DFT results

## aluminium (space group Fm-3m)
rSCAN results
average DOS within approximately ±0.2 eV of the Fermi level: 0.364 states/eV per atom
average electron speed at the Fermi level: 15.20 10⁵ m/s

## LiAlNb2O6 (space group Pmm2), at 8 GPa
rSCAN results
average DOS within approximately ±0.2 eV of the Fermi level: 0.321 states/eV per atom